Formula & Case & Theory & Remark & Result \\
\hline
aqueous cleavage of the Si-H bond of Si-H at a corner of a ten-atom cage cut from silicon and capped with H, as on a (111) face (a cluster model of silicon) by F⁻ & 3 extra explicit H2O, [etchant] = 1 M, associative alternative to the lowest pathway found & PBE0-D3(BJ)/SMD//B3LYP-D4 & this method missed its lab check & Δ‡G at 25 °C (greatest increase from the reactants or any preceding local minimum) 146.1 kJ mol⁻¹ \\
Si-O bond-breaking step in wet etching of SiO2 (modeled by the SiF3-OSi(OH)2F cluster) by liquid water & associative mechanism in pure water, 3 extra explicit H2O, alternative to the lowest-energy path found & LC-ωPBE-D3(BJ)/SMD//B3LYP-D4 & this method missed its lab check & Δ‡G at 25 °C (greatest increase from the reactants or any preceding local minimum) 30.1 kJ mol⁻¹ \\
the aqueous cleavage of the Si-N bond of SiF3-NHSiH3 (a cluster model of silicon nitride) by HF2⁻ with NH4⁺ & 3 further explicit waters, etchant at 1 mol/L, its parts already together, associative path & PBE0-D3(BJ)/SMD//B3LYP-D4 & this method missed its lab check; rough, as its top isn't a saddle; ωB97M-V's Si-N barriers are far below those from measured etch rates & Δ‡G at 25 °C (greatest increase from the reactants or any preceding local minimum) 32.2 kJ mol⁻¹; log10 of the reaction rate per bond in 1/s from the Eyring equation at 25 °C with the preassociated etchant complex at 1 M 7.2 \\
In-Sb bond-breaking step in wet etching of InSb (modeled by the InCl2(H2O)-SbH2 cluster) by liquid water & pure-water hydrolysis, 3 explicit water molecules added & ωB97M-V/SMD//B3LYP-D4 & this method missed its lab check; the metal has fewer neighbors than in many solids, so may react far more easily than its film; the metal may hold too few waters; ωB97M-V's barriers on metals are below measured ones & Δ‡G at 25 °C (greatest increase from the reactants or any preceding local minimum) 123.1 kJ mol⁻¹; log10 of the Eyring rate constant per bond (s⁻¹) in pure water at 25 °C -8.8 \\